r2SCAN run on monoclinic cadmium metasilicate (space group P2_1/c, No. 14), +2% uniaxial strain along [010], other dimensions held finished: electron effective mass = 0.39 mₑ
r2SCAN run on rhombohedral BrF2Rb (space group R-3m, No. 166) finished: electron effective mass = 1.16 mₑ
PBEsol run on orthorhombic OSe2SiSr (space group P2_12_12_1, No. 19) finished: electron effective mass = 0.37 mₑ
LDA run on monoclinic C4H3N3 (space group Pc, No. 7), +3% uniaxial strain along [001] (remark: doubtful) finished: electron effective mass = 3.40 mₑ
r2SCAN run on cubic Ba4LiO12Ta3 (space group Im-3m, No. 229) finished: electron effective mass = 0.80 mₑ
mBJ+SOC run on hexagonal At2Sn (space group P6_3mc, No. 186) finished: electron effective mass = 0.19 mₑ
r2SCAN run on rhombohedral Al2Ga3In2P7 (space group R3m, No. 160), +0.75% uniaxial strain along [1-100] (remark: doubtful) finished: electron effective mass = 0.38 mₑ
HSE06 run on K2Se5 (space group C2/m), at 4 GPa finished: electron effective mass = 0.30 mₑ
r2SCAN run on tetragonal Ba4O12TiZr3 (space group P4/mmm, No. 123), at 4 GPa finished: electron effective mass = 0.76 mₑ
HSE06 run on K7Au5Sb4O16 (space group P2), on the lattice of K7Ag5Sb4O16 finished: electron effective mass = 0.55 mₑ
HSEsol run on tetragonal carbon diselenide (space group P4_2/mnm, No. 136), +1.5% shear strain between [110] and [001] finished: electron effective mass = 1.20 mₑ
r2SCAN run on SiN2 (space group Pa-3), -2.4% uniaxial strain along [001] finished: electron effective mass = 0.66 mₑ
HSE06 run on baddeleyite titanium dioxide (remark: doubtful) finished: electron effective mass = 2.08 mₑ [observed: TiO2 (anatase, I41/amd): electron mass 1 m_e (smallest effective mass, slightly oxygen-deficient)]
SCAN run on tetragonal Al4As4BSb (space group I-4m2, No. 119) finished: electron effective mass = 0.21 mₑ
LDA run on monoclinic CdLi2Te2 (space group P2_1/m, No. 11) finished: electron effective mass = 0.30 mₑ
r2SCAN run on Pb2AlNbO6 (space group Fm-3m), on the lattice of Ba2AlNbO6 (remark: doubtful) finished: electron effective mass = 0.68 mₑ